Calculated properties

[the study of adsorption in BEEF-vdW (on RPBE's structures)] C36 Zn2Ta(11-20) (space group P6_3/mmc, #194): σ(E_ads) of OH from the BEEF-vdW ensemble = 0.23 eV, BEEF-vdW error estimate for E_ads(Cl) = 0.15 eV, standard deviation of E_ads(Cl) − E_ads(OH) over the BEEF-vdW ensemble = 0.11 eV
[the study of adsorption in BEEF-vdW (on RPBE's structures)] BeCu4(001) (space group P4/mmm, #123): σ(E_ads) of OH from the BEEF-vdW ensemble = 0.24 eV, BEEF-vdW error estimate for E_ads(Cl) = 0.18 eV, standard deviation of E_ads(Cl) − E_ads(OH) over the BEEF-vdW ensemble = 0.14 eV
[the study of adsorption in BEEF-vdW (on RPBE's structures)] KPt2AgAu2 (space group Cmmm), (010) surface, slab: large: σ(E_ads) of OH from the BEEF-vdW ensemble = 0.17 eV
[the study of adsorption in BEEF-vdW (on RPBE's structures)] RhBi2 (space group I4/mmm), (001) surface, slab: large: σ(E_ads) of OH from the BEEF-vdW ensemble = 0.28 eV, σ(E_ads) of OOH from the BEEF-vdW ensemble = 0.40 eV, spread of the binding energy difference between adsorbed OH and OOH across the BEEF-vdW ensemble = 0.19 eV